bismuth diselenide [C2/m] (element: Bi) was studied in DFT (r2SCAN), where its average Bi 4f7/2 screening shift equals 0.29 eV.